ordered HgTe0.25S0.75 (Pmn21) / HSE06 with spin–orbit coupling / minimum electron effective mass m*_e,min over all directions: 0.041 m0 / conduction-band effective mass along the heaviest axis: 0.044 m0 / electron DOS effective mass: 0.035 m0 / CB effective density of states at room temperature: 1.6e+17 cm⁻³ / hole effective mass: 0.78 m0 / m_h* in the lightest direction: 0.45 m0
Bi3SbTe6 (R-3m) / HSE06 with spin–orbit coupling / minimum electron effective mass m*_e,min over all directions: 0.13 m0 / conduction-band effective mass along the heaviest axis: 1.1 m0 / electron DOS effective mass: 0.36 m0 / CB effective density of states at room temperature: 5.5e+18 cm⁻³ / hole effective mass: 0.16 m0 / m_h* in the lightest direction: 0.12 m0
Cu3Mn(PO4)4 (Pm) / HSE06 / minimum electron effective mass m*_e,min over all directions: 0.30 m0 / conduction-band effective mass along the heaviest axis: 33 m0 / electron DOS effective mass: 1.3 m0 / CB effective density of states at room temperature: 3.6e+19 cm⁻³ / hole effective mass: 1.5 m0 / m_h* in the lightest direction: 0.50 m0
CuHg2GaSe4 (I-42m) / HSE06 with spin–orbit coupling / minimum electron effective mass m*_e,min over all directions: 0.053 m0 / conduction-band effective mass along the heaviest axis: 0.072 m0 / electron DOS effective mass: 0.053 m0 / CB effective density of states at room temperature: 3e+17 cm⁻³ / hole effective mass: 0.58 m0 / m_h* in the lightest direction: 0.51 m0
Bi3IrO7 (P-1) / HSE06 / minimum electron effective mass m*_e,min over all directions: 0.17 m0 / conduction-band effective mass along the heaviest axis: 17 m0 / electron DOS effective mass: 1.4 m0 / CB effective density of states at room temperature: 4.2e+19 cm⁻³ / hole effective mass: 0.80 m0 / m_h* in the lightest direction: 0.43 m0
Sr2CuMnO3S (P4/nmm) / HSE06 / minimum electron effective mass m*_e,min over all directions: 0.28 m0 / electron DOS effective mass: 0.79 m0 / CB effective density of states at room temperature: 1.8e+19 cm⁻³ / hole effective mass: 1.2 m0 / m_h* in the lightest direction: 0.80 m0 / m_dh*: 2.9 m0
Ba4Bi2O (I4/mmm) / HSE06 with spin–orbit coupling / minimum electron effective mass m*_e,min over all directions: 0.14 m0 / conduction-band effective mass along the heaviest axis: 0.82 m0 / electron DOS effective mass: 0.24 m0 / CB effective density of states at room temperature: 2.9e+18 cm⁻³ / hole effective mass: 0.18 m0 / m_h* in the lightest direction: 0.12 m0
hexagonal GST-147 (P-3m1) / HSE06 with spin–orbit coupling / minimum electron effective mass m*_e,min over all directions: 0.066 m0 / conduction-band effective mass along the heaviest axis: 1.9 m0 / electron DOS effective mass: 0.12 m0 / CB effective density of states at room temperature: 1.1e+18 cm⁻³ / hole effective mass: 0.078 m0 / m_h* in the lightest direction: 0.054 m0 [measured: hole mass 0.46 m_e (conductivity mass, strongly degenerate p-type)]
Bi2Se2S (R3m) / HSE06 with spin–orbit coupling / minimum electron effective mass m*_e,min over all directions: 0.13 m0 / conduction-band effective mass along the heaviest axis: 0.66 m0 / electron DOS effective mass: 0.21 m0 / CB effective density of states at room temperature: 2.4e+18 cm⁻³ / hole effective mass: 0.46 m0 / m_h* in the lightest direction: 0.37 m0
hexagonal barium titanium sulfide (P63/mmc) / HSE06 with spin–orbit coupling / minimum electron effective mass m*_e,min over all directions: 0.19 m0 / conduction-band effective mass along the heaviest axis: 0.24 m0 / electron DOS effective mass: 0.19 m0 / CB effective density of states at room temperature: 2.1e+18 cm⁻³ / hole effective mass: 0.73 m0 / m_h* in the lightest direction: 0.61 m0
ZrAl8C7 (R-3m) / HSE06 with spin–orbit coupling / minimum electron effective mass m*_e,min over all directions: 0.29 m0 / conduction-band effective mass along the heaviest axis: 3.7 m0 / electron DOS effective mass: 1.3 m0 / CB effective density of states at room temperature: 3.9e+19 cm⁻³ / hole effective mass: 1.7 m0 / m_h* in the lightest direction: 1.3 m0
Ag2HgSnSe4 (Pmn21) / HSE06 with spin–orbit coupling / minimum electron effective mass m*_e,min over all directions: 0.071 m0 / conduction-band effective mass along the heaviest axis: 0.084 m0 / electron DOS effective mass: 0.069 m0 / CB effective density of states at room temperature: 4.6e+17 cm⁻³ / hole effective mass: 0.44 m0 / m_h* in the lightest direction: 0.19 m0